Computed values

AlGa7As8 in Fmm2, No. 42, Zn_Ga defect (site 2 of 3), substituted fraction x = 1/14; r2SCAN+D3(BJ)-ATM+SOC (remark: doubtful: it includes the strain energy of another functional's geometry); substitution energy E_sub: 0.73 eV
MoCaSiO5 in C2/c, No. 15, In_Si defect, substituted fraction x = 1/4; DFT-r2SCAN; substitution energy E_sub: 4.72 eV